First-principles data

With PET-OMat-S (machine-learned potential), we obtain for Ba₂SnTe₃ (P-3m1, trigonal) a ΔEf of -1.26 eV per atom.
Calculations on Ca₄MgTe₄S (Immm, orthorhombic) with LDA (remark: doubtful: it includes the strain energy of another functional's geometry) yield a ΔEf of -1.67 eV per atom.